La2CaSnO6 (R-3), Sb substituting for Sn, 1 in 4 | DFT (PBE) (remark: doubtful: the moment doesn't fit the electron count, so bands are partly filled on this k-mesh) | total magnetic moment per cell: 0.864 Bohr magnetons | highest spin moment of any atom: 0.211 Bohr magnetons
hafnon (hafnium(IV) silicate), (110) face, slab thickness = 7.0 Å | DFT (PBE) | electron affinity χ: 3.62 eV
Hf2Zr2TiN5 (R3m) | DFT (r2SCAN) | density of states within about 0.4 eV of the Fermi energy: 0.323 states/eV per atom
TaNO (C2/m), (001) surface, 12.8 Å film | DFT (PBE) | electron affinity χ: 4.27 eV